Task: estimate the BEEF-vdW result for In substituting for Zn in Sr3Pt7Zn2 (C2/m) (1 in 6).
Answer: electronic DOS in a window of about ±0.4 eV centered on the Fermi energy 0.454 states/eV per atom

Q: What does r2SCAN+SOC give for Ta5MoN6 (P31m)?
A: The electronic DOS in a window of about ±0.4 eV centered on the Fermi energy is 0.285 states/eV per atom.

Q: What does DFT-r2SCAN give for Au substituting for Zn in CrPd6Zn (Pmmm) (1 in 4)?
A: The electronic DOS in a window of about ±0.4 eV centered on the Fermi energy is 0.960 states/eV per atom, the total magnetization of the cell is 0.005 μ_B and the max. atomic spin moment ms is 3.434 μ_B.

Task: estimate the DFT-r2SCAN result for N-site S (next to 6 Nb) in HfTa2Nb3N6 (P-6m2, #187) (1 out of 24).
Answer: electronic DOS in a window of about ±0.4 eV centered on the Fermi energy 0.220 states/eV per atom

Task: estimate the r2SCAN+D4 result for La substituting for Ba in BaAu2In (R-3m) (1 in 8).
Answer: electronic DOS in a window of about ±0.4 eV centered on the Fermi energy 0.561 states/eV per atom

Task: estimate the r2SCAN+SOC result for a neutral vacant S site (site 1 of 7) in Nb3MoS7Se (R3m, #160) (simulation box of 36 atoms).
Answer: electronic DOS in a window of about ±0.4 eV centered on the Fermi energy 0.608 states/eV per atom

Q: What does DFT-PBEsol give for Y2Co2Zn (Immm) (remark: doubtful: it relaxed to a cell whose proportions differ from the given one's by over 8%)?
A: The electronic DOS in a window of about ±0.4 eV centered on the Fermi energy is 0.823 states/eV per atom.

Q: What does DFT-HSE06 give for a neutral Pt-on-Cu antisite (next to 8 Cu, 1 Ni and 3 Pt) in PtNiCu6 (C2/m, #12) (simulation box of 32 atoms)?
A: The electronic DOS in a window of about ±0.4 eV centered on the Fermi energy is 0.284 states/eV per atom.

Task: estimate the r2SCAN-L result for a neutral vacant Y site (site 2 of 2) in Y3TaPt12 (P4/mmm, #123) (simulation box of 32 atoms).
Answer: electronic DOS in a window of about ±0.4 eV centered on the Fermi energy 0.622 states/eV per atom

Q: What does r2SCAN+D3(BJ)-ATM+SOC give for a neutral S-on-Se antisite (site 3 of 3) in Pt5S4Se3Te3 (P1, #1) (simulation box of 30 atoms)?
A: The electronic DOS in a window of about ±0.4 eV centered on the Fermi energy is 0.231 states/eV per atom.

Q: What does DFT-PBEsol give for Ba2Pt3PdZn4 (P-4m2, #115)?
A: The electronic DOS in a window of about ±0.4 eV centered on the Fermi energy is 0.342 states/eV per atom.

Task: estimate the DFT-r2SCAN result for Ti-site Hf (site 2 of 3) in Ti3VO6 (Pm, #6) (1 out of 9) (remark: doubtful).
Answer: electronic DOS in a window of about ±0.4 eV centered on the Fermi energy 0.273 states/eV per atom, electron spin polarization in an energy window around EF -33.24 %, total magnetization of the cell 4.996 μ_B and max. atomic spin moment ms 2.071 μ_B

Task: estimate the DFT-HSE06 result for In-site Zn in Mg4Pt2InAl (P-6m2, #187) (1 out of 4) (remark: doubtful).
Answer: electronic DOS in a window of about ±0.4 eV centered on the Fermi energy 0.275 states/eV per atom

Q: What does DFT-HSE06 give for Ca substituting for Sr in SrNiCuGa (R3m) (1 in 8)?
A: The electronic DOS in a window of about ±0.4 eV centered on the Fermi energy is 0.406 states/eV per atom.

Task: estimate the BLYP result for a neutral Cu-on-Sn antisite in Cu7Sn (Fm-3m) (32-atom cell).
Answer: electronic DOS in a window of about ±0.4 eV centered on the Fermi energy 0.286 states/eV per atom

Q: What does DFT-r2SCAN give for SrPt2Zn4 (P4_2/mnm, #136)?
A: The electronic DOS in a window of about ±0.4 eV centered on the Fermi energy is 0.276 states/eV per atom.

Q: What does DFT-r2SCAN give for a neutral Ge vacancy (site 2 of 5) in Ti4GaGe7 (C2) (48-atom cell)?
A: The electronic DOS in a window of about ±0.4 eV centered on the Fermi energy is 0.365 states/eV per atom.

Q: What does DFT-PBEsol give for a neutral vacant Y site in La2YSn (P4/mmm, #123) (simulation box of 32 atoms)?
A: The electronic DOS in a window of about ±0.4 eV centered on the Fermi energy is 1.216 states/eV per atom.

Task: estimate the DFT-r2SCAN result for PtNi2CuAl4 (Pmmm, #47).
Answer: electronic DOS in a window of about ±0.4 eV centered on the Fermi energy 0.306 states/eV per atom

Task: estimate the r2SCAN+SOC result for ZrCuGe (I4/mmm, #139).
Answer: electronic DOS in a window of about ±0.4 eV centered on the Fermi energy 0.331 states/eV per atom

Task: estimate the GFN1-xTB (tight binding) result for a neutral Ta vacancy in TaNb2WS8 (P-6m2) (48-atom cell).
Answer: electronic DOS in a window of about ±0.4 eV centered on the Fermi energy 0.686 states/eV per atom

Q: What does HSE12 give for Bi-site Sb in Pd9CuBi2 (P4/mmm, #123) (1 out of 4)?
A: The electronic DOS in a window of about ±0.4 eV centered on the Fermi energy is 0.340 states/eV per atom.

Task: estimate the rVV10 result for P substituting for Se (site 1 of 2) in TiPt2S2Se4 (P-3m1) (1 in 16).
Answer: electronic DOS in a window of about ±0.4 eV centered on the Fermi energy 0.453 states/eV per atom

Q: What does DFT-PBEsol give for La2Pt3NiSi4 (C222, #21)?
A: The electronic DOS in a window of about ±0.4 eV centered on the Fermi energy is 0.548 states/eV per atom.